Relaxed structures from a DFT study of a Ga vacancy near the interface of SiO2 on GaN(1-100)

They can include metastable forms and reference structures, such as a clean host or a free molecule. Learned potentials proposed many of the starting structures, and made any amorphous part.

A periodic cell (Ga159H8N160O140Si70, charge +2, net moment 1 μB), relaxed in HSE06:
537
Lattice="12.7344 10.3688 0 -12.7344 10.3688 0 -0.7418 0.9081 25.2844" pbc="T T T"
Ga -2.257 13.149 0.278
Ga 1.849 13.301 0.333
N -1.841 4.697 0.42
N -1.87 15.032 0.364
N -2.1 9.823 0.528
N 1.687 10 0.465
Ga -1.813 2.731 0.593
N 4.561 4.858 0.624
Ga -1.822 7.984 0.622
Ga 1.395 8.128 0.567
N -11.274 10.04 0.6
N 1.426 15.134 0.592
N 4.589 15.219 0.635
Ga -1.793 18.305 0.645
Ga 1.396 18.427 0.593
Ga 1.398 2.814 0.681
N -5.015 4.619 0.699
N 1.394 4.765 0.662
Ga -4.979 8.044 0.682
Ga 7.736 8.035 0.677
N 10.873 9.884 0.652
N -5.032 14.988 0.69
Ga -8.174 8.081 0.791
Ga 4.541 8.086 0.783
N -8.129 10.03 0.812
N 4.668 10.041 0.78
Ga -8.174 13.278 0.806
Ga 4.722 13.27 0.822
N -5.071 10.016 0.873
N 7.728 9.998 0.89
Ga 7.78 13.081 0.948
Ga -5.086 13.079 0.961
Ga -0.26 5.436 1.426
Ga -0.258 15.758 1.429
Ga -0.206 0.254 1.497
Ga -3.39 5.37 1.541
Ga -3.427 15.759 1.534
N -0.214 2.202 1.585
Ga -6.537 5.456 1.649
Ga 2.959 5.509 1.586
Ga 6.15 5.453 1.639
N -3.398 7.302 1.639
N -0.188 7.415 1.575
Ga 2.999 10.644 1.622
N -0.17 12.188 1.59
N 3.025 12.632 1.644
Ga 3.005 15.895 1.592
N -3.386 17.689 1.616
N -0.179 17.701 1.581
N -6.57 7.393 1.678
N 2.917 7.439 1.671
N 6.159 7.391 1.674
Ga -3.381 10.557 1.667
Ga 9.368 10.584 1.717
Ga -9.755 10.664 1.685
N -0.152 11.088 1.741
N -3.348 12.534 1.707
N 9.433 12.526 1.734
N -9.767 12.614 1.684
N 2.922 17.813 1.67
Ga -6.604 10.638 1.819
Ga 6.175 10.634 1.811
N -6.664 12.581 1.847
N 6.17 12.575 1.851
N -0.228 4.828 3.347
N -0.226 15.149 3.332
Ga -0.219 2.84 3.416
N -3.389 4.774 3.421
N 2.978 4.82 3.43
Ga -0.203 7.716 3.421
Ga -3.39 7.967 3.45
N -3.383 15.157 3.404
N 2.972 15.197 3.418
Ga -0.198 18.383 3.412
N -0.201 20.342 3.37
Ga -3.355 2.82 3.527
Ga 2.968 2.86 3.503
Ga -9.784 8.05 3.499
Ga -6.571 8.01 3.518
Ga 2.951 8.033 3.481
Ga 6.159 8.008 3.513
Ga 9.349 7.987 3.457
N -3.352 9.943 3.509
N 9.357 9.938 3.522
N -9.765 10 3.496
N 2.942 10.009 3.474
Ga -3.379 13.218 3.493
Ga 2.995 13.257 3.467
N -6.581 15.185 3.483
N 6.158 15.183 3.489
N -6.579 9.961 3.599
N 6.148 9.959 3.593
Ga -6.596 13.236 3.615
Ga 6.172 13.234 3.617
Ga -0.215 13.32 3.758
Ga -1.817 15.825 4.348
Ga 1.386 15.839 4.345
N -1.762 2.193 4.416
N 1.358 2.223 4.382
Ga -4.962 5.431 4.396
Ga -1.808 5.385 4.364
Ga 1.377 5.398 4.355
Ga 4.549 5.455 4.401
N -8.192 7.4 4.419
N -4.967 7.379 4.422
N -1.788 7.376 4.407
N 1.37 7.395 4.426
N 4.538 7.405 4.42
N 7.765 7.377 4.412
Ga -11.38 10.631 4.372
Ga -4.972 10.606 4.448
Ga 4.557 10.628 4.448
Ga 10.97 10.6 4.38
N -1.788 12.546 4.426
N -4.947 12.567 4.434
N 1.386 12.578 4.393
N 4.532 12.585 4.439
Ga -4.976 15.806 4.389
Ga 4.563 15.828 4.401
N -1.773 17.75 4.379
N 1.359 17.765 4.406
Ga -8.191 10.627 4.458
Ga -1.864 10.611 4.49
Ga 1.459 10.647 4.482
Ga 7.774 10.602 4.45
N -8.197 12.582 4.462
N 7.783 12.56 4.455
Ga -1.79 2.828 6.248
Ga 1.366 2.836 6.229
N -4.972 4.792 6.232
N -1.797 4.79 6.21
N 1.368 4.799 6.201
N 4.562 4.805 6.234
N -11.364 9.985 6.209
N 10.955 9.971 6.219
N -4.968 15.16 6.223
N -1.793 15.157 6.185
N 1.365 15.166 6.18
N 4.559 15.171 6.229
Ga -1.776 18.391 6.235
Ga -8.185 8.027 6.268
Ga -4.977 8.013 6.263
Ga -1.778 7.995 6.266
Ga 1.375 8.007 6.279
Ga 4.552 8.022 6.267
Ga 7.761 8.017 6.257
N -8.186 9.976 6.269
N -4.972 9.97 6.268
N -1.785 9.958 6.269
N 1.376 9.972 6.254
N 4.547 9.978 6.261
N 7.762 9.966 6.269
Ga -8.184 13.219 6.28
Ga -4.974 13.21 6.27
Ga -1.817 13.216 6.306
Ga 1.394 13.226 6.29
Ga 4.564 13.221 6.27
Ga 7.775 13.205 6.279
Ga 1.373 18.403 6.254
Ga 2.96 5.434 7.15
N -9.781 12.571 7.149
Ga 2.962 15.815 7.144
N -3.364 17.747 7.148
N -0.211 2.197 7.16
Ga -6.567 5.432 7.156
Ga -3.382 5.42 7.168
Ga -0.214 5.422 7.163
N -6.586 7.383 7.165
N -3.371 7.376 7.163
N -0.196 7.381 7.213
N 2.96 7.391 7.204
N 6.152 7.383 7.162
Ga -9.784 10.616 7.166
Ga -6.588 10.612 7.166
Ga -3.4 10.604 7.197
Ga -0.203 10.61 7.197
Ga 2.983 10.61 7.201
Ga 6.159 10.611 7.164
Ga 9.366 10.608 7.16
N -6.569 12.57 7.159
N -3.39 12.56 7.191
N -0.211 12.566 7.154
N 2.969 12.564 7.156
N 6.163 12.569 7.158
N 9.36 12.565 7.186
Ga -6.568 15.802 7.155
Ga -3.384 15.801 7.158
Ga -0.215 15.811 7.152
N -0.197 17.754 7.195
N 2.953 17.761 7.194
Ga -0.203 20.98 7.162
Ga -0.222 2.835 8.992
N -3.381 4.785 9.001
N -0.219 4.794 8.996
N 2.957 4.797 8.973
Ga -6.592 8.016 9.012
Ga -3.365 8.009 9.005
Ga 6.147 8.016 9.009
N -9.777 9.972 8.987
N -6.587 9.967 8.981
N -3.383 9.968 9.005
N -0.202 9.964 9.006
N 2.962 9.967 9.007
N 6.147 9.967 8.979
N 9.356 9.972 8.984
Ga -9.773 13.206 8.978
Ga -6.569 13.21 8.997
Ga -3.398 13.207 9.044
Ga -0.221 13.209 9.005
Ga 2.973 13.209 8.992
Ga 6.169 13.21 8.997
Ga 9.346 13.202 9.031
N -6.561 15.163 8.987
N -3.378 15.154 8.989
N -0.219 15.162 8.98
N 2.955 15.164 8.964
N 6.169 15.163 8.987
Ga -3.36 18.387 8.99
N -0.202 20.335 8.987
Ga -0.177 8.012 9.081
Ga 2.962 8.019 9.074
Ga -0.177 18.389 9.061
Ga 2.957 18.397 9.062
N -1.798 2.2 9.942
N 1.371 2.178 9.863
Ga -4.968 5.403 9.944
Ga 4.562 5.438 9.882
Ga 1.373 5.452 9.919
N -4.973 7.357 9.863
N 7.769 7.359 9.855
Ga -11.354 10.581 9.94
Ga -8.184 10.593 9.912
Ga -5.005 10.622 9.891
Ga -1.79 10.606 9.929
Ga 4.563 10.591 9.924
Ga 7.742 10.623 9.876
Ga 10.948 10.609 9.912
N 1.374 12.545 9.861
N -8.166 12.554 9.865
N -1.8 12.567 9.94
N 4.573 12.552 9.87
N 7.742 12.579 9.949
Ga -4.965 15.776 9.94
Ga 1.373 15.826 9.91
Ga 4.561 15.81 9.88
N -1.779 17.736 9.945
Ga -1.804 5.409 9.963
N -8.185 7.39 9.977
N -1.781 7.366 9.958
N 4.557 7.389 9.98
Ga 1.385 10.578 9.958
N -4.996 12.579 9.954
Ga -1.803 15.784 9.953
N 1.404 7.399 10.085
N 1.401 17.768 10.072
Ga 1.377 2.868 11.645
Ga 7.776 8.032 11.646
Ga 1.379 13.236 11.648
N 1.362 4.831 11.722
N 4.564 4.799 11.678
Ga -4.963 8.03 11.654
N -1.786 9.949 11.733
N -8.202 9.955 11.725
N -5.014 9.975 11.679
N 4.537 9.954 11.733
N 7.724 9.976 11.668
N 10.951 9.95 11.72
Ga -8.18 13.211 11.671
Ga 4.56 13.211 11.677
N 1.363 15.197 11.71
N 4.562 15.167 11.675
Ga -1.791 2.845 11.786
N -4.95 4.771 11.794
N -1.828 4.793 11.808
Ga -1.776 7.999 11.789
N -11.348 9.929 11.756
N 1.387 9.927 11.77
Ga -5.023 13.2 11.825
Ga -1.792 13.215 11.788
Ga 7.715 13.198 11.819
N -4.945 15.142 11.792
N -1.825 15.162 11.795
Ga -1.773 18.372 11.775
Ga -8.16 8.021 11.852
Ga 4.579 8.019 11.856
Ga 1.416 8.008 12.037
Ga 1.414 18.38 12.022
N -9.784 12.592 12.517
N 2.953 12.589 12.517
N -0.162 2.142 12.611
N -6.487 7.327 12.608
N 6.255 7.327 12.605
Ga -3.411 10.577 12.604
Ga 9.328 10.578 12.592
N -3.396 12.511 12.64
N -0.163 12.512 12.611
N 9.339 12.51 12.638
N -3.41 17.788 12.641
Ga 2.987 5.407 12.661
N -3.416 7.416 12.65
Ga -6.603 10.54 12.673
Ga -0.202 10.542 12.706
Ga 6.141 10.54 12.673
Ga -9.774 10.613 12.719
Ga 2.966 10.61 12.728
N -6.644 12.503 12.723
N 6.095 12.503 12.726
Ga -6.586 15.741 12.655
Ga -0.211 15.736 12.747
Ga 6.146 15.741 12.656
Ga 2.985 15.775 12.655
Ga -0.2 20.912 12.694
Ga -3.397 5.434 12.817
Ga -0.213 5.363 12.76
Ga -3.39 15.809 12.809
N -0.241 7.318 12.913
N -0.24 17.688 12.9
N 3.105 7.364 13.106
N 3.099 17.73 13.1
H -3.365 12.784 13.623
H 9.365 12.781 13.622
O 2.882 14.806 14.148
Si 0.038 2.751 14.247
O 2.881 4.441 14.155
O -6.644 9.526 14.185
O 6.102 9.524 14.185
O -3.575 9.764 14.192
O 9.16 9.766 14.182
H -9.848 10.271 14.199
H 2.892 10.271 14.208
Si 0.04 13.129 14.245
Si -9.842 13.226 14.162
Si 2.895 13.223 14.163
O -0.176 14.708 14.242
O -6.747 14.766 14.174
O 5.984 14.768 14.177
O -0.194 4.328 14.252
Si -6.365 7.957 14.257
Si 6.378 7.955 14.254
Si -3.521 8.172 14.26
O -0.232 9.607 14.271
Si -6.983 13.199 14.332
Si 5.758 13.2 14.335
Si -3.514 18.543 14.251
O -0.22 19.973 14.259
Si -0.587 8.071 14.524
Si -0.582 18.44 14.512
O -3.307 5.021 14.587
O -3.258 15.403 14.578
O 1.509 2.292 14.779
O -8.466 12.714 14.813
O 1.508 12.658 14.773
O 4.273 12.713 14.814
O -7.527 7.065 14.936
O 5.216 7.063 14.934
Si 3.642 7.476 14.896
O -4.909 7.593 14.887
O 7.835 7.589 14.881
O -2.132 7.743 14.935
Si 3.632 17.839 14.889
O -2.126 18.119 14.928
O -1.074 1.904 15.049
O -1.092 12.31 15.049
O -6.081 12.511 15.442
O 6.669 12.521 15.444
O -9.049 8.904 15.677
O 3.711 8.909 15.686
O 2.854 6.446 15.849
O 0.159 7.384 15.766
O 2.851 16.804 15.843
O 0.163 17.749 15.754
Si -3.395 4.694 16.159
Si -3.378 15.088 16.15
O -4.837 14.503 16.474
O 7.879 14.507 16.538
Si -1.381 2.277 16.587
O -2.388 3.501 16.56
Si -1.364 12.685 16.595
O -2.345 13.934 16.603
Si -5.455 13.072 16.815
Si 7.255 13.068 16.843
O -4.461 11.86 17.107
O -3.095 5.849 17.24
O 8.228 11.845 17.166
O 0.044 13.11 17.244
O -3.156 16.261 17.236
O 0.002 2.728 17.27
Si -8.846 9.157 17.283
Si 3.902 9.162 17.295
Si 0.096 7.588 17.387
O -1.942 11.421 17.408
O 10.763 11.382 17.392
Si 0.093 17.945 17.375
Si 2.784 6.414 17.482
Si 2.781 16.776 17.475
O 0.402 9.162 17.586
O -9.951 10.284 17.642
O 2.797 10.292 17.641
O 0.392 19.518 17.587
O 1.244 6.586 17.936
O 1.24 16.946 17.928
O -9.115 7.704 17.961
O 3.625 7.709 17.966
O -7.459 9.625 17.996
O 5.282 9.623 18.029
O -6.394 13.331 18.084
O 6.274 13.307 18.084
O 3.419 5.1 18.164
O -1.255 7.289 18.194
Si -3.368 11.435 18.172
Si 9.361 11.443 18.197
O 3.415 15.464 18.164
O -1.26 17.642 18.177
Si -11.302 9.983 18.48
Si 1.443 9.999 18.478
Si -2.615 6.53 18.616
Si -2.631 16.911 18.61
O -3.71 9.998 18.736
Si 0.428 2.504 18.809
O 9.04 10.028 18.821
Si 0.431 12.888 18.795
O 0.821 11.353 19.043
O 1.649 3.458 19.103
O -3.813 7.491 19.105
O -11.93 11.332 19.052
O 1.627 13.856 19.138
O -3.794 17.886 19.15
Si 3.11 4.009 19.329
O -3.339 12.565 19.332
O 9.437 12.604 19.323
O -8.576 13.164 19.338
O 4.133 13.182 19.401
Si 3.092 14.4 19.351
Si -6.996 12.921 19.512
Si 5.714 12.924 19.538
Si -7.104 9.845 19.588
Si 5.622 9.84 19.626
O 1.838 9.039 19.688
O -0.805 13.31 19.722
O 1.836 19.385 19.686
O -0.768 2.933 19.783
Si -4.184 8.89 19.792
O -6.691 11.383 19.832
O -2.306 5.604 19.934
Si 8.556 8.906 19.852
O 6.01 11.386 19.876
O -2.318 15.957 19.908
O -5.793 8.979 20.019
O 6.946 8.992 20.066
Si -2.13 2.394 20.432
Si -2.137 12.736 20.403
O -8.415 9.56 20.519
O 4.318 9.52 20.552
O 6.37 13.795 20.746
O 3.157 4.625 20.815
O 3.289 7.186 20.839
Si 2.912 8.739 20.829
Si -9.814 8.788 20.835
O -6.381 13.781 20.75
O 3.125 15.056 20.82
O -1.799 11.258 20.921
O 3.303 17.612 20.934
O 10.891 11.285 20.986
O -3.301 9.088 21.15
O -4.582 15.672 21.148
O -4.573 5.325 21.165
O 5.476 5.831 21.231
O 9.431 9.092 21.224
O 5.478 16.205 21.231
Si -2.972 5.077 21.319
Si -2.983 15.421 21.284
O -2.647 3.497 21.484
Si 3.872 5.873 21.504
O -2.642 13.847 21.462
Si -6.061 15.15 21.531
Si 6.684 15.162 21.538
Si 3.881 16.264 21.527
Si -2.009 9.883 21.739
O -0.682 8.936 21.753
O -0.667 19.351 21.779
Si -2.015 20.274 21.795
O 2.061 9.034 22.16
O -10.661 9.169 22.152
O -2.39 5.752 22.71
O -2.412 16.113 22.683
Si 0.573 9.215 22.775
Si 0.591 19.658 22.785
O 3.474 5.816 23.088
O 0.361 10.815 23.063
O -12.422 10.868 23.128
O 3.495 16.165 23.117
O -2.229 10.389 23.248
O -6.039 15.056 23.164
O 6.689 15.063 23.168
O 10.543 10.389 23.327
O -4.589 11.094 23.673
O 2.729 11.34 23.672
O 8.247 11.062 23.823
O -10.112 11.313 23.839
O -7.319 11.142 23.868
O 5.481 11.125 23.858
O -4.479 16.992 23.945
O -4.455 6.613 23.957
Si -2.875 16.846 24.048
Si -2.849 6.46 24.097
O -7.09 6.842 24.148
O 5.616 6.836 24.136
Si -5.827 5.865 24.247
O 0.514 8.379 24.156
Si -3.053 11.321 24.229
Si 1.184 11.584 24.184
O 0.789 13.175 24.244
Si -5.856 16.238 24.235
O 0.559 18.789 24.152
Si 4.021 6.639 24.35
Si 9.78 11.398 24.285
Si -11.649 11.674 24.256
O -2.632 12.91 24.279
O -2.598 2.587 24.379
O 0.767 2.862 24.372
O -2.265 7.896 24.397
Si 4.072 11.706 24.447
Si 4.057 17.005 24.362
O -2.271 18.265 24.383
O -9.263 8.101 24.53
O 3.466 8.115 24.518
H -5.663 8.748 24.455
H 7.049 8.738 24.451
Si -5.872 11.571 24.503
Si 6.901 11.567 24.534
Si -8.712 11.712 24.494
O -8.635 13.303 24.56
O 4.08 13.306 24.552
O -5.675 13.143 24.681
O 6.992 13.136 24.67
H 0.689 6.021 24.984
H 0.673 16.504 24.958
